DFT results

## LuBaTe$_2$Cl (P4/mmm)
PET-MAD-S 1.6 (machine-learned potential) results
volume per atom: 34.5 Å^3/atom